Calculations on RuC2O2F2 (Cmce) with BSE on r²SCAN yield an oxygen K-edge XANES linear dichroic signal of 10.23 Mb and an energy of the first O K-edge peak below the conduction band minimum (BSE) of 3.8 eV.
With BSE on r²SCAN, we obtain for K5(O2)Br3 (P4/mmm) an oxygen K-edge XANES linear dichroic signal of 16.25 Mb and an energy of the first O K-edge peak below the conduction band minimum (BSE) of 3.0 eV.
With BSE on r²SCAN, we obtain for Cu(CO)(HF)(BF4) (P21/m) an oxygen K-edge XANES linear dichroic signal of 10.95 Mb and an energy of the first O K-edge peak below the conduction band minimum (BSE) of 6.7 eV.
Calculations on CsW2(NO2)F14 (P-1) with BSE on r²SCAN yield an oxygen K-edge XANES linear dichroic signal of 11.66 Mb and an energy of the first O K-edge peak below the conduction band minimum (BSE) of 8.1 eV.
Calculations on the ruthenium oxide RuO4 (C2/c) with BSE on r²SCAN yield an oxygen K-edge XANES linear dichroic signal of 5.04 Mb and an energy of the first O K-edge peak below the conduction band minimum (BSE) of 3.8 eV.